α-Al₂O₃, nearest-neighbor Oᵢ–C_Al pair, charge +1, C1 symmetry, local vibrational mode: the 4th highest of 4 by r2SCAN -> share of the mode's kinetic energy (on the defect's O) 0.23, share of the mode's kinetic energy (on an O 1.38 Å from the defect's C) 0.23, share of the mode's kinetic energy (on an O 1.42 Å from the defect's C) 0.17, share of the mode's kinetic energy (on an O 1.41 Å from the defect's C) 0.16, share of the mode's kinetic energy (on an O 1.47 Å from the defect's O) 0.07, share of the mode's kinetic energy (on the defect's C) 0.06
diamond cubic Si, nearest-neighbor Hᵢ–Ge_Si pair, charge -1, C3v symmetry, local vibrational mode: the 2nd highest of 2, a bend or wag of H across its bond to Si, 2-fold degenerate by r2SCAN -> share of the mode's kinetic energy (on the defect's H) 0.97